Simulation summary

formula; symmetry; case; method; calculated band-gap energy [eV]; experimental value
GeS2; P42/nmc; sheet, 4 layers; DFT-LDA; 1.14; bulk GeS2 (phase not stated): band gap 3.4 eV
monoclinic MoSeTe3W; P2_1/m; sheet, 2 layers; HSE06@PBE; 1.43; -
monoclinic HfO4Zr; P2_1/c; -; HSE06 hybrid DFT; 5.39; -
orthorhombic Rb2S3(100) surface; Cmc2_1; 7.4 Å film; HSE06@PBE; 2.76; -
theophrastite (H2NiO2); -; sheet, 2 layers; HSE03; 2.87; H2NiO2 (P-3m1): optical gap 3.7 eV (approximate, p-type, discharged electrode material, optical absorption)
HfTiO4; I-4m2; (100) surface, 3.9 Å film; WC; 3.66; HfTiO4 (orthorhombic, Pbcn): optical gap 3.42 eV (film, as deposited, indirect allowed transition, XPS Hf:Ti 0.48:0.52, optical absorption)
orthorhombic AlGaN2(100) surface; Pmn2_1; 9.4 Å film; HSE06@PBE; 3.75; -
GeSnO4; Cmmm; (010) surface, 13.3 Å film; DFT (PBE); 0.83; -